DFT results

PdRhO3 (space group Cmmm) by DFT (r2SCAN) => volume per atom 11 A^3/atom
Ta₄Ir₅Sb₅ (space group I4̄) by DFT (r2SCAN) => volume per atom 21 A^3/atom
LaYRhAg (space group F4̄3m) by DFT (r2SCAN) => volume per atom 23 A^3/atom
CsCF5 (space group Amm2) by DFT (r2SCAN) => distance to the convex hull 51 meV/atom, atomisation energy per atom 4.01 eV per atom, volumetric mass density 3.11 g cm⁻³